DFT results

| Crystal | Space group | Case | Method | DOS near E$_{F}$ (about ±0.4 eV) [states/eV per atom] |
|---|---|---|---|---|
| 1T-silicon ditelluride | - | - | rev-vdW-DF2 | 0.498 |
| monoclinic Sc$_{4}$PSe$_{2}$S | P2/m, no. 10 | neutral Se vacancy defect (site 2 of 2), supercell size: 32 atoms | r2SCAN+rVV10 | 0.455 |